a-HfO₂ slab with 6.7 surface OH per nm², reaction PCl3 → PCl2* + Cl*, 1.19 nm² of surface per supercell; r2SCAN+rVV10 (remark: an unconfirmed saddle; one patch of a glass that a learned potential made; other bonds change too); transition-state Bader charge of the reacting Hf atom: 2.68 e; transition-state Bader charge of the reacting O atom: -1.26 e; transition-state Bader charge of the reacting P atom: 1.55 e; transition-state Bader charge of the reacting Cl atom: -0.55 e
α-cristobalite SiO2(101) with 4.9 single silanols per nm², reaction O-Hf(NEtMe)3* + HCOOH → O-Hf(NEtMe)2(O2CH)* + HNEtMe (co-reactant's ligand exchange; following O-H* + Hf(NEtMe)4 → O-Hf(NEtMe)3* + HNEtMe; the grafted Hf is bonded to one O and one OH of the surface), 1.63 nm² cell; r2SCAN+rVV10 (remark: the saddle may be that of another motion); transition-state Bader charge of the reacting Hf atom: 2.54 e; transition-state Bader charge of the reacting N atom: -1.26 e; transition-state Bader charge of the reacting H atom: 0.60 e